DFT results

| compound | symmetry | functional | remark | heat of formation [eV per atom] | experimental value |
|---|---|---|---|---|---|
| ordered Ta₁.₅Nb₀.₅C | P3m1 | PET-OMat-S (machine-learned potential) | - | -0.60 | - |
| MoTaC2 | R3m | r²SCAN | - | 0.08 | - |
| D019 Ti₃In | P6₃/mmc | PET-OMat-S (machine-learned potential) | - | -0.14 | - |
| SnO₂ | Cc | MACE-MPA-0 (machine-learned potential) | - | -1.48 | SnO2 (tetragonal, P42/mnm): formation enthalpy = -577.6 kJ/mol (298.15 K) |
| AuCd-type MoPt | - | GGA-PBEsol | - | -0.36 | - |
| TiWRuCu | P4mm | DFT-LDA | doubtful: it includes the strain energy of another functional's geometry | -0.08 | - |
| Sc₃PtAu₂ | P3̄m1 | GGA-PBEsol | - | -0.95 | - |
| NiCuRu | P3m1 | GGA-PBEsol | - | 0.18 | - |